First-principles data

Compound	System	Method	Remark	Result
C in place of one Pd atom 1.9 Å below the Pd(100) surface	C relaxes off the site	rev-vdW-DF2	this method missed its lab check on pure metals; metastable, as a structure with a displaced host atom lies lower	formation energy of substitutional C at the Pd site with respect to CH4(g) − 2 H2(g) and Pd(s) 2.04 eV; energy change on moving the impurity to this site from an equivalent site 3.9 Å below the surface -0.44 eV
substitutional Mo at the Al site 4.2 Å below the Al/Ni-terminated NiAl(110) surface	-	rev-vdW-DF2	this method missed its lab check on pure metals	substitutional formation energy E_form (Mo supplied by solid molybdenum, Al removed to solid aluminum) 2.31 eV
P substituting for one Si atom at a depth of 0.5 Å in Si-terminated tetragonal WSi2(112)	-	rev-vdW-DF2	this method missed its lab check on pure metals	E_form(P_Si) with respect to PH3(g) − 3/2 H2(g) and solid Si -0.75 eV; energy change on moving the impurity to this site from an equivalent site 4.4 Å below the surface -0.46 eV
Al/Sc-terminated Al3Sc(111) with one Sc atom 2.6 Å below the surface replaced by C	C shifts off the site during geometry optimization	RPBE on rescaled rev-vdW-DF2 geometries	the same calculation in rev-vdW-DF2 missed its lab check on pure metals	formation energy of substitutional C at the Sc site with respect to CH4(g) − 2 H2(g) and Sc(s) 4.46 eV; energy change on moving the impurity to this site from an equivalent site 4.9 Å below the surface -0.37 eV
Si-terminated IrSi(011) with one Ir atom 3.5 Å below the surface replaced by W	lattice parameters b < a < c	RPBE on rescaled rev-vdW-DF2 geometries	the same calculation in rev-vdW-DF2 missed its lab check on pure metals	substitutional formation energy E_form (W supplied by solid tungsten, Ir removed to solid iridium) 1.68 eV
substitutional Si atom in the top layer of W(110)	-	r2SCAN+rVV10 on rescaled rev-vdW-DF2 geometries	the same calculation in rev-vdW-DF2 missed its lab check on pure metals	substitutional formation energy E_form (Si supplied by solid silicon, W removed to solid tungsten) -1.24 eV; energy change on moving the impurity to this site from an equivalent site 4.4 Å below the surface -1.78 eV
Si-terminated NiSi2(111) with one Ni atom 0.7 Å below the surface replaced by Mo	-	r2SCAN+rVV10 on rescaled rev-vdW-DF2 geometries	the same calculation in rev-vdW-DF2 missed its lab check on pure metals	E_sub (Mo from Mo(s), Ni to FM Ni(s)) 1.71 eV; energy change on moving the impurity to this site from an equivalent site 3.8 Å below the surface -0.57 eV
single B impurity on a lattice site in the uppermost plane of the stepped (321) surface of Mo	-	rev-vdW-DF2	this method missed its lab check on pure metals	E_form(B_Mo) with respect to BH3(g) − 3/2 H2(g) and solid Mo -1.56 eV; energy change on moving the impurity to this site from an equivalent site 4.0 Å below the surface -2.44 eV
substitutional Al at a site 4.6 Å below the Ru(10-10) surface	-	r2SCAN+rVV10 on rescaled rev-vdW-DF2 geometries	the same calculation in rev-vdW-DF2 missed its lab check on pure metals	substitutional formation energy E_form (Al supplied by solid aluminum, Ru removed to solid ruthenium) -0.66 eV
Si in place of one Rh atom 4.3 Å below the Rh(111) surface	-	rev-vdW-DF2	this method missed its lab check on pure metals	substitutional formation energy E_form (Si supplied by solid silicon, Rh removed to solid rhodium) -1.13 eV
Al/Ir-terminated IrAl(110) with one Ir atom 4.4 Å below the surface replaced by Cu	-	rev-vdW-DF2	this method missed its lab check on pure metals	substitutional formation energy E_form (Cu supplied by solid copper, Ir removed to solid iridium) 1.50 eV
substitutional S at a site 1.8 Å below the Cu(100) surface	-	r2SCAN+rVV10 on rescaled rev-vdW-DF2 geometries	the same calculation in rev-vdW-DF2 missed its lab check on pure metals; metastable, as the impurity lies over 1 eV lower away from the site	substitution energy ΔE_sub (S reservoir: H2S gas minus H2, Cu reservoir: solid Cu) 0.78 eV; energy change on moving the impurity to this site from an equivalent site 5.4 Å below the surface 0.12 eV
Zn in place of one Si atom 0.3 Å below the Ni/Si-terminated NiSi(111) surface	axes b < a < c	rev-vdW-DF2	this method missed its lab check on pure metals	substitutional formation energy E_form (Zn supplied by solid zinc, Si removed to solid silicon) 0.32 eV; energy change on moving the impurity to this site from an equivalent site 4.9 Å below the surface -0.33 eV
substitutional Br at the Co site 3.8 Å below the Co/Si-terminated CoSi2(110) surface	-	r2SCAN+rVV10 on rescaled rev-vdW-DF2 geometries	the same calculation in rev-vdW-DF2 missed its lab check on pure metals	E_sub (Br from HBr(g) − ½ H2(g), Co to FM bulk Co) 4.30 eV
Ti-substituted hexagonal MoSi2(10-11) (one Mo site, 4.6 Å below the Si-terminated surface)	-	r2SCAN+rVV10 on rescaled rev-vdW-DF2 geometries	the same calculation in rev-vdW-DF2 missed its lab check on pure metals	substitutional formation energy E_form (Ti supplied by solid titanium, Mo removed to solid molybdenum) -0.27 eV
one phosphorus atom incorporated on the scandium sublattice in the outermost plane of the scandium-terminated (010) face of ScSi	axes c < a < b, P relaxes off the site	r2SCAN+rVV10 on rescaled rev-vdW-DF2 geometries	the same calculation in rev-vdW-DF2 missed its lab check on pure metals; run without spin, though it may be magnetic; metastable, as the impurity lies over 1 eV lower away from the site	E_form(P_Sc) with respect to PH3(g) − 3/2 H2(g) and solid Sc 1.71 eV; energy change on moving the impurity to this site from an equivalent site 4.8 Å below the surface -1.27 eV
Pd-for-W substitution in amorphous WN	averaged over sites	r2SCAN meta-GGA	not checked against measurements; a learned potential made the glass	substitutional defect formation energy (bulk Pd and bulk W reservoirs) 1.07 eV
W_Si in CsCl-type RuSi(110) (Ru/Si termination, site depth 2.1 Å)	-	rev-vdW-DF2	this method missed its lab check on pure metals	substitutional formation energy E_form (W supplied by solid tungsten, Si removed to solid silicon) 1.52 eV; energy change on moving the impurity to this site from an equivalent site 4.2 Å below the surface -0.55 eV
Ge_Ti in TiSi2(111) (C54 phase, Si-terminated, site depth 1.0 Å)	a < b < c setting, Ge relaxes off-site	RPBE on rescaled rev-vdW-DF2 geometries	the same calculation in rev-vdW-DF2 missed its lab check on pure metals; the clean surface is partly reconstructed	substitutional formation energy E_form (Ge supplied by solid germanium, Ti removed to solid titanium) 2.14 eV; energy change on moving the impurity to this site from an equivalent site 4.7 Å below the surface -2.06 eV
single W-for-Cu substitution 1.0 Å under the terminating Al plane of θ-CuAl2(001)	-	r2SCAN+rVV10 on rescaled rev-vdW-DF2 geometries	the same calculation in rev-vdW-DF2 missed its lab check on pure metals	substitutional formation energy E_form (W supplied by solid tungsten, Cu removed to solid copper) 1.45 eV; energy change on moving the impurity to this site from an equivalent site 3.5 Å below the surface -0.75 eV
MnP-type RhSi(011) slab with one Ga-for-Si substitution 4.2 Å from its Si-terminated surface	lattice parameters b < a < c	RPBE on rescaled rev-vdW-DF2 geometries	the same calculation in rev-vdW-DF2 missed its lab check on pure metals	E_form(Ga_Si) with respect to GaH3(g) − 3/2 H2(g) and solid Si -0.41 eV
substitutional B at the Si site 5.0 Å below the Si/Ti-terminated TiSi(210) surface	axes b < c < a	RPBE on rescaled rev-vdW-DF2 geometries	the same calculation in rev-vdW-DF2 missed its lab check on pure metals	E_form(B_Si) with respect to BH3(g) − 3/2 H2(g) and solid Si -0.31 eV
Si/Ti-terminated Ti5Si3(0001) with one Ti atom 0.2 Å below the surface replaced by F	F shifts off the site during geometry optimization	BEEF-vdW on rescaled rev-vdW-DF2 geometries	the same calculation in rev-vdW-DF2 missed its lab check on pure metals	substitution energy of F for Ti (F referenced to gas-phase HF minus ½ H2, Ti to solid Ti) -0.52 eV; energy change on moving the impurity to this site from an equivalent site 5.1 Å below the surface -2.22 eV
Al/Ru-terminated RuAl(110) with one Ru atom 4.2 Å below the surface replaced by Ge	-	BEEF-vdW on rescaled rev-vdW-DF2 geometries	the same calculation in rev-vdW-DF2 missed its lab check on pure metals	substitutional formation energy E_form (Ge supplied by solid germanium, Ru removed to solid ruthenium) 1.09 eV
Li-for-Ru substitution in amorphous Ru50Ta50	averaged over sites	PBEsol on r2SCAN geometries	not checked against measurements; a learned potential made the glass; only 2 sites gave a value	substitutional defect formation energy (bulk Li and bulk Ru reservoirs) 0.87 eV
I in place of one Co atom in the top plane of the ferromagnetic Co(0001) surface	I shifts off the site during geometry optimization	RPBE on rescaled rev-vdW-DF2 geometries	the same calculation in rev-vdW-DF2 missed its lab check on pure metals	E_sub (I from HI(g) − ½ H2(g), Co to FM bulk Co) -0.64 eV; energy change on moving the impurity to this site from an equivalent site 4.0 Å below the surface -4.02 eV
Si-terminated TaSi2(10-12) with one Ta atom 3.3 Å below the surface replaced by C	C shifts off the site during geometry optimization	BEEF-vdW on rescaled rev-vdW-DF2 geometries	the same calculation in rev-vdW-DF2 missed its lab check on pure metals; a host atom moved far off its site	formation energy of substitutional C at the Ta site with respect to CH4(g) − 2 H2(g) and Ta(s) 5.68 eV
Si-terminated Mo3Si(110) with one Mo atom 1.5 Å below the surface replaced by F	F shifts off the site during geometry optimization	RPBE on rescaled rev-vdW-DF2 geometries	the same calculation in rev-vdW-DF2 missed its lab check on pure metals; metastable, as the impurity lies lower away from the site	substitution energy of F for Mo (F referenced to gas-phase HF minus ½ H2, Mo to solid Mo) 2.35 eV; energy change on moving the impurity to this site from an equivalent site 4.1 Å below the surface -1.38 eV
Br in place of one Al atom in the top plane of the Al/Rh-terminated RhAl(110) surface	Br relaxes off the site	BEEF-vdW on rescaled rev-vdW-DF2 geometries	the same calculation in rev-vdW-DF2 missed its lab check on pure metals	substitution energy of Br for Al (Br referenced to gas-phase HBr minus ½ H2, Al to solid Al) 0.98 eV; energy change on moving the impurity to this site from an equivalent site 4.3 Å below the surface -5.10 eV
ferromagnetic Ni(111) slab with one Ru-for-Ni substitution 2.0 Å below the surface	-	r2SCAN+rVV10 on rescaled rev-vdW-DF2 geometries	the same calculation in rev-vdW-DF2 missed its lab check on pure metals	E_sub (Ru from Ru(s), Ni to FM Ni(s)) 0.47 eV; energy change on moving the impurity to this site from an equivalent site 4.0 Å below the surface 0.00 eV
substitutional C at a site 2.2 Å below the Nb(110) surface	C shifts off the site during geometry optimization	BEEF-vdW on rescaled rev-vdW-DF2 geometries	the same calculation in rev-vdW-DF2 missed its lab check on pure metals; metastable, as a structure with a displaced host atom lies over 1 eV lower	formation energy of substitutional C at the Nb site with respect to CH4(g) − 2 H2(g) and Nb(s) 3.16 eV; energy change on moving the impurity to this site from an equivalent site 4.6 Å below the surface 0.03 eV
C in place of one N atom 2.4 Å below the N-terminated ε-TaN(10-11) surface	-	RPBE on rescaled rev-vdW-DF2 geometries	the same calculation in rev-vdW-DF2 missed its lab check on pure metals	substitution energy (C taken from gaseous CH4 minus 2 H2, N returned to gaseous NH3 minus 3/2 H2) 1.55 eV